Computed values

clean TiN(100) surface, inhibitor layer of methoxytrimethylsilane (bound by SiMe3(OMe) → SiC4H11O* + ½ H2), 1.78 nm² of surface per supercell | rev-vdW-DF2//r2SCAN+rVV10 (remark: r2SCAN+rVV10 missed its lab check on layers' densities and losses; its electronic state is in doubt; this layer may not form) | coverage-dependent reaction energy per added molecule (0 to 0.6 molecules per nm²): -0.57 eV | coverage-dependent reaction energy per added molecule (0.6 to 1.1 molecules per nm²): -0.67 eV | coverage-dependent reaction energy per added molecule (1.1 to 1.7 molecules per nm²): -0.73 eV | coverage-dependent reaction energy per added molecule (1.7 to 2.2 molecules per nm²): -0.78 eV | coverage-dependent reaction energy per added molecule (2.2 to 2.8 molecules per nm²): 0.23 eV
amorphous Si3N4, surface groups: 4.3 NH2/nm² + 4.3 NH/nm², 3-hexyne adsorbed, 1.16 nm² of surface per supercell | transition-state theory on rev-vdW-DF2//r2SCAN+rVV10 (remark: not checked against measurements; one patch of a glass that a learned potential made; the slab has a lower form) | Arrhenius parameter E_a of molecular desorption at 250 °C: 0.59 eV | 150 °C rate constant for desorption as the intact molecule, as log10(k/s⁻¹): 9.9 | 250 °C rate constant for desorption as the intact molecule, as log10(k/s⁻¹): 11.2 | 350 °C rate constant for desorption as the intact molecule, as log10(k/s⁻¹): 12.1 | 450 °C rate constant for desorption as the intact molecule, as log10(k/s⁻¹): 12.8
freestanding HfO2 membrane with (100) faces and 4 cation layers, derived from the polar oIII polymorph (Pca2_1), without surface passivation, polar axis along [001] | r2SCAN+rVV10 (remark: not checked against measurements) | surface stress f_xx (x along the 5.01 Å cell edge, tensile > 0): 1.24 N/m | surface stress component perpendicular to the 5.01 Å axis (positive in tension): 1.05 N/m | abs. shear surface stress (along the 5.01 Å cell axis): 5.92 N/m
SiN:H (amorphous, H content 20 at.%, model Si44N62H26), reaction Si-N + H2O → Si-OH + H-N of one molecule with one Si-N bond, at the product geometry, for one 1.71 Å bond chosen as representative, which had 4 N around the attacked Si and 3 Si around the leaving N, at 111° and 131° to the bond | r2SCAN+rVV10 (remark: the glass is a bond-switching model; other bonds change too; the attacked bond doesn't fully break) | distance between the attacked Si and the leaving N: 1.86 angstrom | Si–O_mol distance at the attacked Si: 1.88 angstrom | interatomic distance between the reacting molecule's O and the migrating H: 2.12 angstrom | separation between the departing nitrogen and the hydrogen being transferred: 1.05 angstrom
the reaction BC* → B* + C* on Al/Co-terminated CoAl(110) | r2SCAN+rVV10//rev-vdW-DF2 (remark: not checked against measurements; the slab's lower magnetic state isn't used) | ΔE_r (each adsorbed species calculated separately): -0.70 eV
V_O centre in the near-interface region of Al2O3 on cation-terminated In0.5Ga0.5As(001), 0.1 Å into the In0.5Ga0.5As from interface 1, the upper cation-terminated (001) face of In0.5Ga0.5As against Al2O3, total charge +1, reaction: H in the O vacancy → the vacancy + H on a nearby anion | DFT-HSE06 (remark: one path at one site in one model; not checked against measurements) | forward barrier height: 1.49 eV | energy of the transition state relative to the final state: 1.69 eV | E_FS − E_IS: -0.20 eV
amorphous In-Ga-Zn oxide (In:Ga:Zn = 2:2:1), Ga atom (neighbours O at 1.84, 1.85, 1.86 and 1.89 Å; nearest metal Ga at 2.97 Å; 2.32 Å from the defect) at interstitial H (charge +1; as a hydroxyl; nearest metals Ga at 2.3 Å, Zn at 2.6 Å, Ga at 2.9 Å, In at 3.1 Å and Ga at 3.2 Å) | DFT-r2SCAN (remark: not checked against measurements; a learned potential made the glass; includes a lasting rearrangement of the glass; without the cell's charged background, about 0.2 eV higher per unit of positive charge; with the core hole its sign may differ) | initial-state contribution to the Ga 1s binding energy shift from the average over Ga atoms in the defect-free film: 0.33 eV | initial-state contribution to the Ga 1s binding energy shift, referenced to the same atom with no defect present: 0.25 eV
argutite (GeO2), Si-vacancy pair (Si_Ge–V_O), charge 0, atom: Ge with 5 O at 1.90 to 1.95 Å, 1.7 Å from the defect | r2SCAN ΔSCF (remark: such values missed their lab check) | Ge 2p core-level shift relative to the perfect crystal: -0.88 eV | initial-state contribution to the Ge 2p core-level shift relative to the perfect crystal: -0.30 eV | screening contribution to the Ge 2p binding-energy shift with respect to the pristine crystal: -0.58 eV
rutile TiO2 with 2 In for Ti and 1 Mo for Ti in 8 formula units, lowest arrangement found, stress-free, space group Imm2, the ideal rutile cell's axes a ≤ b | DFT-PBEsol (remark: not checked against measurements) | a-axis lattice constant: 4.721 angstrom | b: 4.721 angstrom | cell parameter along the c axis: 3.054 angstrom | cell volume divided by the number of formula units: 33.99 Å3 | largest deviation of α, β or γ from 90°: 3.0 deg
amorphous TiO2, reaction Ti-O + NH3 → Ti-NH2 + H-O of one molecule with one Ti-O bond, at one 1.79 Å bond picked for a low product, with the attacked Ti bonded to 5 O, and the leaving O to 2 Ti at an angle of 138° to the bond | rev-vdW-DF2 on r2SCAN+rVV10 geometries (remark: not checked against measurements; a learned potential made the glass; other bonds change too; the search is unsure in glasses with a metal) | initial-state energy (molecule next to the bond) referenced to the free gas and the bare glass: -0.57 eV
the reaction Ni(tmeda)Cl* → NiCl* + tmeda* on Si-terminated NiSi2(111), tmeda: tetramethylethylenediamine | harmonic transition-state theory on optB88-vdW//rev-vdW-DF2 (remark: the same calculation in rev-vdW-DF2 missed its lab check on barriers; the barrier may be far too high, as the path may not begin at the reactant's lowest pose) | log10(k_f/s⁻¹) at 200 °C: 4.9 | log10(k_f/s⁻¹) at 300 °C: 6.3 | log10(k_f/s⁻¹) at 400 °C: 7.2 | log10 of the reverse rate constant in s⁻¹ at 300 °C, per site at unit coverages: 5.8
elementary step cyclo[CH(O)CHCH2CH2CHCH]* → 1,3-CHD* + O* over Ir(111), chd: 1,3-cyclohexadiene | rev-vdW-DF2 (remark: not checked against measurements) | ΔE_r (each adsorbed species calculated separately): -0.55 eV
CH adsorbed on Ru(0001) with an N precoverage of 3.9 nm⁻², slab area 1.02 × 10⁻¹⁴ cm² per cell | rev-vdW-DF2 (remark: the search may have missed a lower arrangement of the layer) | shortest interfacial C–Ru bond, adsorbate C to surface Ru: 2.00 angstrom | d_C–H of the adsorbed species: 1.10 angstrom
gas-phase dissociative ionization e⁻ + Ni(EtCp)2 → Ni(EtCp) + EtCp⁺ + 2 e⁻ | r2SCAN-D4//ωB97X-D3(BJ) (remark: not checked against measurements; a ground state's spin is unsure) | 0 K thermochemical limit for the reaction: 11.57 eV
the gas-phase reaction Zn(acac)2(NH2Me) → Zn(acac)2 + MeNH2, acac: acetylacetonato | a collision-limit estimate on PBE0-D3(BJ) (remark: not checked against measurements; at the collision or kT/h limit) | maximum possible log10 k∞ at 300 °C, k∞ in s⁻¹: 13.1
a-InGaZnO (In:Ga:Zn = 1:1:4), O atom (neighbours Zn at 1.93 Å (which has 4 O), Zn at 1.95 Å (4 O), Zn at 1.99 Å (4 O), Zn at 2.03 Å (3 O); 2.96 Å from the defect) at an O vacancy (charge 0; the missing O was bonded to 1 In, 1 Ga and 1 Zn; nearest metals In at 1.1 Å, Zn at 1.8 Å, Ga at 2.9 Å, Zn at 3.1 Å and Zn at 3.3 Å) | r2SCAN ΔSCF (remark: not checked against measurements; a learned potential made the glass) | ΔE_B(O 1s) with respect to the pristine-film O average: 0.16 eV
hexagonal GaN, Ga-site Re | DFT-r2SCAN | Q_Bader(Re), q = +4: 2.37 e | Q_Bader(Re), q = +3: 2.17 e | Q_Bader(Re), q = +2: 1.97 e | Q_Bader(Re), q = +1: 1.67 e | Q_Bader(Re), q = 0: 1.34 e
bulk GaN (P63mc) in which tin occupies 2.78% of the gallium positions (impurity density 1.2×10²¹ cm⁻³), periodically doped with neutral impurities, r2SCAN cell parameters from before doping, excluding SOC | DFT-r2SCAN (remark: the same calculation in HSE06 missed its lab check) | computed ΔE_g (undoped host, same electron density, jellium background): -0.023 eV | absorption-edge blueshift for the pristine host with as many added electrons and a uniform compensating background: 1.509 eV | conductivity effective mass of the undoped host with an equal electron concentration in jellium: 0.462 m0 | unscreened plasma frequency of the undoped host with the same number of electrons in a jellium background: 1.91 eV
a free-standing (100) film of 6 cation layers cut from polar orthorhombic (Pca21) Hf0.5Zr0.5O2, polar axis c, Hf and Zr in alternate planes, with 1 × (O replaced by NH) on each face per 26 Å² cell | r2SCAN+rVV10 (remark: not checked against measurements) | effective coordination number (ECoN) of cation layer 1 from the positive polar face: 4.8 | effective coordination number (ECoN) of cation layer 2 from the positive polar face: 6.3 | effective coordination number (ECoN) of cation layer 3 from the positive polar face: 6.5 | effective coordination number (ECoN) of cation layer 4 from the positive polar face: 6.5 | effective coordination number (ECoN) of cation layer 5 from the positive polar face: 6.3 | effective coordination number (ECoN) of cation layer 6 from the positive polar face: 4.8
NHNH on Pt(111) | rev-vdW-DF2 | adsorption zero-point energy difference, adsorbed minus free state: 0.08 eV | sum of net atomic Bader charges over the adsorbate: -0.22 e | change in work function due to adsorption of one adsorbate per 1.29 nm²: -0.72 eV | top harmonic vibrational frequency of the adsorbed species: 3310 1/cm
Nb (Im-3m), B at an interstitial site | r2SCAN + defect scattering theory | dilute-limit defect resistivity per at.%: 6.25 μΩ cm per at.%
gaseous SiMe3(OPh) | PBE0-D3(BJ) | dipole moment: 1.27 D | highest occupied molecular orbital eigenvalue, ε_HOMO: -6.68 eV | computed HOMO-LUMO energy gap: 6.42 eV | vibrational zero-point energy: 541.8 kJ/mol | S°_298: 463 J/(mol K) | harmonic wavenumber of the strongest infrared band: 1301 1/cm
single copper adatom on W(110) whose surface layer is a quarter Co | r2SCAN+rVV10 (remark: not checked against measurements; the added element's arrangement is assumed) | E_d (hopping, easiest direction): 0.473 eV
Si(110), with one H on each top Si atom, etch step (*Si)(*SiH)2SiH + H2O(g) → (*Si)(*SiH)SiH(OH) + *SiH2 (H2O breaking the Si-Si chain bond), 1.25 nm² cell | RPBE//r2SCAN+rVV10 (remark: r2SCAN+rVV10 missed its lab check on barriers) | E(TS) − E(adsorbed reactants): 2.11 eV | E(TS) − E(separated reactants): 2.16 eV | backward activation energy E_a,b: 1.36 eV | overall energy barrier (largest rise from any state to a later one): 2.16 eV
the product complex of the gas-phase ligand exchange Ti(N(CH3)2)4 + Si2H6 → TiH(N(CH3)2)3 + CH3N(CH3)SiH2SiH3, singlet | ωB97X-D3(BJ) | Si–N distance (bond formed in the reaction): 1.82 angstrom | bond order (Mayer) of the Si–N bond formed on going from reactants to products: 0.83
GaF3(01-12) surface at a six-coordinate site, reaction Ga* + 3 F* + 2 Hhfac(g) → Ga vacancy + GaF(hfac)2(g) + 2 HF(g) at a top Ga atom (originally bonded to 6 F), periodic surface cell, 2.01 nm² in area | HSE06-D3(BJ)//r2SCAN+rVV10 (remark: r2SCAN+rVV10 missed its lab check on which materials etch) | net reaction energy per atom removed: 3.12 eV
Ca and Ti co-doped wurtzite AlN (16.7% and 16.7% of cation sites, respectively), (0001) monodomain film, in-plane biaxial strain 0%, a single quasi-random Al32Ca8Ti8N48 configuration | DFT-PBEsol (remark: not checked against measurements) | piezoelectric coefficient e33: 1.62 C/m2 | piezoelectric coefficient e31: -0.61 C/m2 | piezoelectric coefficient e15: -0.31 C/m2 | effective piezoelectric stress coefficient e31,f of a clamped film: -1.43 C/m2
solid Mg(thd)2(en), molecular crystal, sp. gr. P-1, Z_prim = 4, one ordered configuration of the disordered crystal | rev-vdW-DF2 (remark: this method missed its lab check on differences between like compounds; this functional's sublimation energies depend on the pseudopotentials) | magnitude of the static lattice energy (vibrations neglected): 160.6 kJ/mol | ΔH_subl at 298 K (est., static energy less 2RT): 155.6 kJ/mol | ΔE (crystal → unrelaxed gas-phase molecules): 177.9 kJ/mol | ΔE_intra (crystal conformation → relaxed gas-phase conformation): -17.3 kJ/mol
CNH* dissociation into NH* and C* on Mo(111) | r2SCAN+rVV10//rev-vdW-DF2 (remark: not checked against measurements) | ΔE_r (each adsorbed species calculated separately): -0.48 eV
the gas-phase dissociative electron attachment e⁻ + CoF(CO)3 → Co(CO)3 + F⁻ | ωB97M-V//ωB97X-D3(BJ) (remark: not checked against measurements; a ground state's spin is unsure) | 0 K thermochemical limit for the reaction: 1.01 eV
rutile TiO2 with 1 Sr for Ti and 2 F for O in 8 formula units, lowest arrangement found, stress-free, space group Imm2 | r2SCAN+rVV10 (remark: not checked against measurements) | oxygen character of the valence-band-edge states: 0.97 | fraction of Ti character at the bottom of the conduction band: 0.90 | fraction of O character at the bottom of the conduction band: 0.09
dissociation step *CNH → *NH + *C on the (111) facet of NiSi terminated by both Ni and Si | harmonic transition-state theory on RPBE//rev-vdW-DF2 | log10(k_f/s⁻¹) at 200 °C: -2.5 | log10(k_f/s⁻¹) at 300 °C: 0.2 | log10(k_f/s⁻¹) at 400 °C: 2.1